Calculated properties

formula, symmetry, system, functional, remark, result
Ni2Al3, P-3m1, "dissolved Sc, rich limits set by the pure elements or spontaneous vacancies, ignoring other compounds", RPBE on r2SCAN geometries, the same calculation in r2SCAN missed its lab check; this route is in doubt, "equilibrium activation energy of diffusion by Al vacancies, from its most stable site (Ni-rich) 2.35 eV; equilibrium activation energy of diffusion by Al vacancies, from its most stable site (Al-rich) 3.34 eV"
PtAl2, Fm-3m, "dissolved Si, rich limits set by the pure elements or spontaneous vacancies, ignoring other compounds", RPBE on r2SCAN geometries, the same calculation in r2SCAN missed its lab check, "equilibrium activation energy of diffusion by Al vacancies, from its most stable site (Pt-rich) 2.02 eV; equilibrium activation energy of diffusion by Al vacancies, from its most stable site (Al-rich) 4.46 eV"
AlSc, Pm-3m, "Ru solute, chemical potentials bounded by the elemental phases or spontaneous vacancy formation, competing compounds not considered", PBEsol on r2SCAN geometries, the same calculation in r2SCAN missed its lab check; this route is in doubt, "equilibrium activation energy of diffusion by Al vacancies, from its most stable site (Sc-rich) 3.19 eV; equilibrium activation energy of diffusion by Al vacancies, from its most stable site (Al-rich) 4.12 eV"
AlNi, Pm-3m, "Ir solute, chemical potentials bounded by the elemental phases or spontaneous vacancy formation, competing compounds not considered", optB86b-vdW on r2SCAN geometries, the same calculation in r2SCAN missed its lab check; this route is in doubt, "equilibrium activation energy of diffusion by Al vacancies, from its most stable site (Ni-rich) 3.00 eV; equilibrium activation energy of diffusion by Al vacancies, from its most stable site (Al-rich) 6.19 eV"
AlRh, Pm-3m, "Y solute, chemical potentials bounded by the elemental phases or spontaneous vacancy formation, competing compounds not considered", optB86b-vdW on r2SCAN geometries, the same calculation in r2SCAN missed its lab check; this route is in doubt, "equilibrium activation energy of diffusion by Al vacancies, from its most stable site (Rh-rich) 1.74 eV; equilibrium activation energy of diffusion by Al vacancies, from its most stable site (Al-rich) 3.47 eV"
Al3Nb, I4/mmm, "Ti solute, chemical potentials bounded by the elemental phases or spontaneous vacancy formation, competing compounds not considered", PBEsol on r2SCAN geometries, the same calculation in r2SCAN missed its lab check; this route is in doubt, "equilibrium activation energy of diffusion by Al vacancies, from its most stable site (Nb-rich) 2.78 eV; equilibrium activation energy of diffusion by Al vacancies, from its most stable site (Al-rich) 5.43 eV"